{"compound": "orthorhombic MgZnAl4As4Te2", "space_group": "Pmn2_1, orthorhombic", "method": "r2SCAN", "cell volume per atom [Å³ per atom]": 25.4}